1. bare Si(111), with adatoms and rest atoms (2×2), surface Si atom (bonded to 3 Si, and to Si of the adsorbate; 1.1 Å below the adsorbate-free surface's top heavy atom) beside reacted SiCl4 (split into Cl3Si (on Si) and Cl (on Si)), surface coverage 0.65 nm⁻²: HSE06 ΔSCF on r2SCAN+rVV10 geometries (remark: its lab check passed, but had no case like this; the real surface's full reconstruction is left out; other products may be lower) core-level Si 2p3/2 binding energy (from the vacuum level of the adsorbate-free surface, calibrated to one measured line) 104.35 eV, core-level Si 2p3/2 binding-energy shift (relative to the substrate's own line) 0.24 eV
2. hydroxylated (0001) surface of α-Al2O3 with a bridging OH density of 15.3 nm⁻², Si atom (in a molecule with no bond to the surface; bonded to 2 H and 2 N) of intact adsorbed SiH2(NHtBu)2, surface coverage 0.73 nm⁻²: r2SCAN ΔSCF on r2SCAN+rVV10 geometries (remark: its lab check passed, but had no case like this) core-level Si 2p3/2 binding energy (from the vacuum level of the adsorbate-free surface, calibrated to one measured line) 105.53 eV
3. Si0.5Ge0.5(100)-(2×1), with one Cl on each dimer atom, surface Si atom (bonded to 2 Si and Ge, and to O of the adsorbate; 3.4 Å below the adsorbate-free surface's top heavy atom) beside reacted O2 (split into 2 × O (on Si)), coverage 0.82 per nm²: PBEsol ΔSCF on r2SCAN+rVV10 geometries (remark: one random arrangement of the alloy; other products may be lower) core-level Si 2p3/2 binding energy (from the vacuum level of the adsorbate-free surface, calibrated to one measured line) 105.98 eV, core-level Si 2p3/2 binding-energy shift (relative to the substrate's own line) 0.61 eV
4. hydroxylated α-quartz SiO2(0001) (9.7 geminal OH/nm²), Si atom (bonded to 2 H, and to O of the surface) of intact adsorbed SiH2, surface coverage 0.70 nm⁻²: r2SCAN ΔSCF on r2SCAN+rVV10 geometries (remark: its lab check passed, but had no case like this) core-level Si 2p3/2 binding energy (from the vacuum level of the adsorbate-free surface, calibrated to one measured line) 105.70 eV, core-level Si 2p3/2 binding-energy shift (relative to the substrate's own line) -2.99 eV, initial-state part of the Si 2p3/2 shift (relative to the substrate's own line) -2.70 eV, final-state (screening) part of the Si 2p3/2 shift (relative to the substrate's own line) -0.29 eV
5. pristine β-Si3N4(10-10), surface Si atom (bonded to 3 N and H; 0.3 Å above the adsorbate-free surface's top heavy atom) beside intact adsorbed ZnEt2, surface coverage 0.76 nm⁻²: r2SCAN ΔSCF on r2SCAN+rVV10 geometries (remark: its lab check passed, but had no case like this; at best metastable, as a reacted form is lower) core-level Si 2p3/2 binding energy (from the vacuum level of the adsorbate-free surface, calibrated to one measured line) 107.28 eV, core-level Si 2p3/2 binding-energy shift (relative to the substrate's own line) -0.10 eV, initial-state part of the Si 2p3/2 shift (relative to the substrate's own line) 0.38 eV, final-state (screening) part of the Si 2p3/2 shift (relative to the substrate's own line) -0.48 eV
6. bare (11-20) face of 4H-SiC, surface Si atom (bonded to 3 C, and to Cl of the adsorbate; 0.1 Å below the adsorbate-free surface's top heavy atom; Si-C 1.78 to 1.89 Å, Si-adsorbate Cl 2.26 Å) beside intact adsorbed HfCl4, surface coverage 0.93 nm⁻²: PBEsol ΔSCF on r2SCAN+rVV10 geometries (remark: its lab check passed, but had no case like this) core-level Si 2p3/2 binding energy (from the vacuum level of the adsorbate-free surface, calibrated to one measured line) 105.87 eV, core-level Si 2p3/2 binding-energy shift (relative to the substrate's own line) 0.30 eV
7. clean (111)-oriented Cu2O surface, Si atom (bonded to 3 C and Cl) of intact adsorbed SiMe3Cl, surface coverage 0.81 nm⁻²: HSE06 ΔSCF on r2SCAN+rVV10 geometries (remark: its lab check passed, but had no case like this; another termination may be more stable; the surface is metastable, as it has a lower form; includes a rearrangement of the slab; at best metastable, as a reacted form is lower; less sure, as electrons probably drifted into a level that the hole pulls down) core-level Si 2p3/2 binding energy (from the vacuum level of the adsorbate-free surface, calibrated to one measured line) 107.07 eV
8. W(110) (clean surface), Si atom (in SiH; bonded to H, and to 4 W of the surface) of the adsorbed product of the step SiH2* → SiH* + H* (earlier: SiH4 dissociates at its bond to H, then the fragment gives H to the face), surface coverage 0.88 nm⁻²: r2SCAN ΔSCF on r2SCAN+rVV10 geometries (remark: its lab check passed, but had no case like this; the product may have lower forms) core-level Si 2p3/2 binding energy (from the Fermi level, calibrated to one measured line) 98.61 eV
9. clean (100)-oriented MgO surface, Si atom (bonded to 2 N and 2 C) of intact adsorbed SiMe2(NMe2)2, surface coverage 0.71 nm⁻²: HSE06 ΔSCF on r2SCAN+rVV10 geometries (remark: its lab check passed, but had no case like this) core-level Si 2p3/2 binding energy (from the vacuum level of the adsorbate-free surface, calibrated to one measured line) 106.28 eV
10. bare h-La2O3(0001), Si atom (in C3H9Si; bonded to 3 C, and to O of the surface) of reacted SiMe3Cl (split into C3H9Si (on O) and Cl (on La)), surface coverage 0.83 nm⁻²: PBEsol ΔSCF on r2SCAN+rVV10 geometries (remark: its lab check passed, but had no case like this; other products may be lower; a little less sure, as it converged slowly) core-level Si 2p3/2 binding energy (from the vacuum level of the adsorbate-free surface, calibrated to one measured line) 105.42 eV
11. bare monoclinic ZrO2(-111), Si atom (bonded to 2 H and 2 N, and to O of the surface) of intact adsorbed SiH2(NHtBu)2, coverage 0.75 per nm²: HSE06 ΔSCF on r2SCAN+rVV10 geometries (remark: its lab check passed, but had no case like this) core-level Si 2p3/2 binding energy (from the vacuum level of the adsorbate-free surface, calibrated to one measured line) 106.64 eV
12. bare monoclinic HfO2(001), Si atom (in F3Si; bonded to 3 F, and to O of the surface) of reacted SiF4 (split into F3Si (on Hf and O) and F (on Hf)), coverage 0.95 per nm²: r2SCAN ΔSCF on r2SCAN+rVV10 geometries (remark: its lab check passed, but had no case like this; the surface is metastable, as it has a lower form; other products may be lower) core-level Si 2p3/2 binding energy (from the vacuum level of the adsorbate-free surface, calibrated to one measured line) 110.35 eV
13. hydroxylated wurtzite ZnO(0001), with 5.6 bridging OH per nm², Si atom (in Cl5Si2; bonded to 2 Cl and Si, and to O of the surface) of reacted Si2Cl6 (split into Cl5Si2 (on O) and Cl (on Zn)), coverage 0.92 per nm²: r2SCAN ΔSCF on r2SCAN+rVV10 geometries (remark: its lab check passed, but had no case like this; the slab has an unscreened polarization field; the slab's own field lowers the top's lines by roughly 0.2 eV against the substrate's; other products may be lower) core-level Si 2p3/2 binding energy (from the vacuum level of the adsorbate-free surface, calibrated to one measured line) 105.69 eV
14. bare NiSi(010), in the setting Pnma, whose b is the shortest axis, surface Si atom (bonded to 4 Ni and Si, and to Ga of the adsorbate; 0.2 Å above the adsorbate-free surface's top heavy atom) beside intact adsorbed GaCl3, coverage 0.89 per nm²: PBEsol ΔSCF on r2SCAN+rVV10 geometries (remark: its lab check passed, but had no case like this; the thin slab distorts; the surface is metastable, as it has a lower form; partly dissociated, with a bond stretched by over 18%; at best metastable, as a reacted form is lower) core-level Si 2p3/2 binding energy (from the Fermi level, calibrated to one measured line) 99.41 eV, core-level Si 2p3/2 binding-energy shift (relative to the substrate's own line) -0.36 eV
15. Cu(111) (clean surface), Si atom (bonded to 3 O and C) of intact adsorbed (3-aminopropyl)triethoxysilane, surface coverage 0.67 nm⁻²: RPBE ΔSCF on r2SCAN+rVV10 geometries (remark: its lab check passed, but had no case like this; the hole is probably overscreened in this small cell) core-level Si 2p3/2 binding energy (from the Fermi level, calibrated to one measured line) 101.87 eV
16. clean (10-10)-oriented GaN surface, Si atom (in SiH3; bonded to 3 H, and to N of the surface) of reacted SiH4 (split into SiH3 (on N) and H (on Ga)), surface coverage 1.01 nm⁻²: r2SCAN ΔSCF on r2SCAN+rVV10 geometries (remark: its lab check passed, but had no case like this; other products may be lower) core-level Si 2p3/2 binding energy (from the vacuum level of the adsorbate-free surface, calibrated to one measured line) 106.17 eV